Calculated properties

formula; space group; theory; result
Cr2VC2; Cmcm; DFT (r2SCAN); "magnitude of the Cr quadrupole coupling constant 9.75 MHz; highest nuclear quadrupole resonance frequency of chromium 5.09 MHz"
BaPrMn2O5; P4/mmm; r2SCAN+U; "light transmittance τ_v of a 10 nm layer 94 %; hyperbolic bandwidth 1.05 eV; mean interband ε″ (800–2500 nm) 0.11"